Formula; Symmetry; System; Functional; Remark; Result
Mg2Cd3HgSe6; P3m1; -; AM05; -; me* 0.07 m_0
Al3BPAsSb2; Amm2; -; DFT-r2SCAN; -; computed band gap 0.0 eV
ZrRuTe; F4̄3m; +0.8% uniaxial strain along [111]; DFT-PBEsol; -; lowest q = 0 optical phonon frequency ν_opt (minus sign if imaginary) 182.9 cm-1
1T-PtSe₂; P3̄m1; -; DFT (LDA); doubtful: it relaxed to a cell whose proportions differ from the given one's by over 8%; "DOS within ~0.2 eV of EF 0.276 states/eV per atom; average electron speed at the Fermi level 4.732 10⁵ m/s"
Ta2WCN2; Amm2; -; DFT-PBEsol; -; formation energy per atom -0.9 eV atom⁻¹
TaW₂Mo₅; I4/mmm; -; r2SCAN+SOC; -; formation energy per atom -0.1 eV atom⁻¹
In₄Bi₃Se; I4̄2m; -; DFT-r2SCAN; -; "DOS within ~0.4 eV of EF 0.259 states/eV per atom; maximum phonon frequency at Γ (simulation cell) 144.9 cm-1"
V₆AlGe; Pm3̄; -; DFT-HSE06; -; mean atomic volume 13 Å³/atom